Within HSE06 hybrid DFT, a C-on-O substitution in baddeleyite (zirconium(IV) oxide) (charge -1, spin 1/2, on the O site with 4 Zr at a mean 2.21 Å, about C1 symmetry, nucleus: Zr with 6 O at 2.10 to 2.25 Å and 1 C at 2.24 Å, 2.24 Å from the atom with the most spin) (remark: this charge is never the stable one; the isotropic part is numerically unsure by about 3 MHz; the isotropic part lacks core polarization) is found to have an A(⁹¹Zr) principal value (smallest in magnitude) of 11.2 MHz, a zirconium-91 principal hyperfine coupling (intermediate in magnitude) of 11.3 MHz and a zirconium-91 principal hyperfine coupling (largest in magnitude) of 12.9 MHz.